We ran PBEsol on the (11-20) surface of CuAl2SiN4 [P-6m2] (6.3 Å film) and found that its ionization potential is 5.19 eV.
When the AlBNSb(11-20) surface [P3m1, #156] (6.8 Å thick) is calculated with r²SCAN+rVV10, the ionization potential is 4.54 eV.
We ran PBE on the (11-20) surface of Ga2PSb [P3m1] (4.1 Å film) and found that its ionization potential is 5.32 eV.
We ran r2SCAN on Se replacing S (Se_S) (site 2 of 5) in a sheet of Hf2Zr3S10 (1 out of 20) and found that its ionization potential is 6.72 eV.